The (010) surface of ZrGeSi (space group Cmcm) was studied in RPBE, where its H adsorption energy (RPBE) equals 0.30 eV, its N adsorption energy (RPBE) equals 0.03 eV and its difference in energy of adsorption (H minus N) at the GGA-RPBE level equals 0.28 eV.

NaVF$_{6}$ (space group R$\bar{3}$) was studied in G₀W₀@r2SCAN, where its lowest direct r2SCAN+G0W0 bandgap equals 7.09 eV and its E$_{g}$,dir − E$_{g}$ (G0W0 on r2SCAN) equals 0.01 eV.

AuOF (space group C2/c) was studied in r2SCAN+D4, where its cell volume per atom equals 14.5 Å³/atom.

A (0001)-oriented surface of Cs$_{2}$Pt$_{3}$CdTl$_{4}$ (space group R$\bar{3}$m) was studied in r²SCAN, where its workfunction equals 1.21 eV.

Within r²SCAN, TiPt3 (space group Pmmn) is found to have a ρ$_{calc}$ of 17.40 g/cm³, an energy above the convex hull of competing phases of 42 meV per atom, an E$_{coh}$ of 6.31 eV atom⁻¹ and a total density of states (TDOS) at E$_{F}$ of 0.38 per eV per atom.

Within r²SCAN, TiCoCuSn (space group F$\bar{4}$3m) is found to have a ΔE$_{f}$ of -0.19 eV atom⁻¹.

Ru$_{4}$B$_{5}$ (space group P6$_{3}$/mmc) was studied in r²SCAN, where its total magnetic moment per atom equals 0.00 Bohr magnetons per atom.

KCl3 (space group P-3c1) was studied in DD-r2SCANH, where its calculated electronic band gap equals 5.00 eV.